Calculated properties

titanium monoaluminide (#123), L1_0 phase under (001) equibiaxial tension with the out-of-plane stress relaxed; RPBE (remark: past the first instability in r2SCAN); average in-plane true stress at 8% biaxial strain 8.36 GPa; average in-plane true stress at 9% biaxial strain 8.47 GPa; average in-plane true stress at 9.5% biaxial strain 8.31 GPa; average in-plane true stress at 10% biaxial strain 7.92 GPa
platinum dialuminide (#225), CaF2-type, (111) biaxial tension, equal in-plane strains, zero out-of-plane normal stress; DFT-PBEsol (remark: past the first instability in r2SCAN); average in-plane true stress at 8% biaxial strain 14.3 GPa; average in-plane true stress at 10% biaxial strain 17.1 GPa; average in-plane true stress at 12% biaxial strain 19.4 GPa; average in-plane true stress at 14% biaxial strain 21.2 GPa; average in-plane true stress at 16% biaxial strain 22.4 GPa; average in-plane true stress at 18% biaxial strain 23.1 GPa
InAs (F-43m), in biaxial tension in (111), equal strains in the plane, free along its normal; DFT-PBEsol; average in-plane true stress at 12% biaxial strain 8.49 GPa; average in-plane true stress at 14% biaxial strain 9.06 GPa; average in-plane true stress at 16% biaxial strain 9.45 GPa; average in-plane true stress at 18% biaxial strain 9.68 GPa; average in-plane true stress at 20% biaxial strain 9.78 GPa; average in-plane true stress at 22% biaxial strain 9.77 GPa